Computed values

formula	functional	longest N-H bond length within the adsorbate [Å]
Ta(NH2)Br2(ads) on nitrogen-terminated ε-TaN(10-11)	rev-vdW-DF2	1.03